At the r2SCAN level, a Zn atom (bonded to 3 O and 1 H; to 4 O without the defect; 1.77 Å from the defect) at an O vacancy holding two H (charge +2; as one H on metal and a hydroxyl; the missing O was bonded to 2 Ga and 1 Zn; nearest metals Ga at 1.8 Å, Zn at 1.9 Å, Ga at 2.4 Å, In at 2.8 Å and Zn at 3.6 Å) in a-InGaZnO4 (cooling rate 270 K/ps) (remark: not checked against measurements; a learned potential made the glass; includes a lasting rearrangement of the glass; without the cell's charged background, about 0.2 eV higher per unit of positive charge; with the core hole its sign may differ) shows an initial-state chemical shift of the Zn 1s binding energy from its mean in the defect-free film of 1.26 eV and a defect-induced initial-state shift in the Zn 1s binding energy of the same atom of 0.88 eV.
At the ωB97M-V without VV10//ωB97X-D3(BJ) level, gaseous SiMe3(OEt) (name: ethoxytrimethylsilane) shows a total dipole moment of 0.96 D.
According to r²SCAN+rVV10//rev-vdW-DF2, the reaction Al(CH2CHCH2)(N(CH3)2)2* → Al(CH2CHCH2)(N(CH3)2)* + N(CH3)2* on Al/Ir-terminated IrAl(110) (remark: the same calculation in rev-vdW-DF2 missed its lab check) has an activation energy from the adsorbed reactant of 1.00 eV and an energy of the activated complex relative to the reactant in the gas phase of -2.92 eV.
At the r²SCAN+rVV10 level, Mo(CO)6 adsorbed on a full inhibitor layer of ethanethiol (bound by EtSH + OH* → C2H5S* + H2O; 4.5 per nm²), less one molecule per cell, on a-Al2O3 (7.2 OH/nm²) (A = 1.11 nm² per cell) (remark: not checked against measurements; one patch of a glass that a learned potential made; the slab has a lower form) shows an energy change on adsorption of the intact molecule (negative if bound) of -0.69 eV.
According to r²SCAN ΔSCF, Sn on In's site in zinc-blende InP (space group F-43m) (charge +1, atom: In with 4 P at 2.55 to 2.60 Å, 4.2 Å from the defect) (remark: such values missed their lab check, which had only other elements; one k-point can split like atoms by about 0.3 eV) has an In 3d core-level shift relative to the perfect crystal of 0.28 eV, an initial-state In 3d binding-energy shift with respect to the pristine crystal of 0.29 eV and a final-state contribution to the In 3d core-level shift relative to the perfect crystal of -0.01 eV.
According to rev-vdW-DF2, Mo(PhEt)2 adsorbed on Mo(111) (PhEt: ethylbenzene) (remark: some starts fell apart, so it may be short-lived) has a ΔZPVE on adsorption of -0.21 eV, a q_ads (Bader) of -0.72 e, a work function change upon adsorption at one adsorbate per 1.55 nm² of -0.57 eV and a maximum harmonic vibrational wavenumber of the adsorbate of 3119 cm-1.
At the ωB97M(2)//PBE0-D3(BJ) level, the gas-phase reaction CuCl(PF3) → CuCl + PF3 (remark: this method missed its lab check) shows a bond dissociation energy at 298 K (as an enthalpy) of 175.5 kJ mol⁻¹.
At the HSE06 on r²SCAN geometries level, an O atom (bonded to 1 In, 1 Ga and 1 Zn; 1.83 Å from the defect) at interstitial H (charge -1; as a hydroxyl; nearest metals Ga at 2.5 Å, Zn at 2.5 Å, Ga at 2.6 Å, In at 3.0 Å and Zn at 3.4 Å) in amorphous multicomponent oxide with In, Ga and Zn cations in a mole ratio of 1:3:2 (remark: such values missed their lab check; a learned potential made the glass; metals trap two of the electrons, and in HSE06 such forms are almost never as stable as charge +1) shows an electric quadrupole coupling constant C_Q of the O-17 nucleus of 3.93 MHz.